{"compound": "YGa₃N₄", "space_group": "Pmm2, #25", "method": "PET-OMat-S (machine-learned potential)", "mean atomic volume [Å³/atom]": 13.2}
{"compound": "Zr₂OsCo", "space_group": "R3̄m, #166", "method": "r2SCAN", "remark": "not the ground state", "E_form [eV per atom]": -0.48}